Calculated properties

Crystal; System; Method; Remark; Phonon thermal conductivity at room temperature and a defect density of 1 × 10²¹ cm⁻³ [W m⁻¹ K⁻¹]
4H-silicon carbide; Ir_C, 4H polytype, quasicubic carbon site, +1 charge state, without phonon-electron scattering, orientational average; r2SCAN + T-matrix and Boltzmann transport; "this method missed its lab check on dopants that give free carriers; the defect's scattering is probably a little low; rough, as it's largely extrapolated to long waves"; 33.2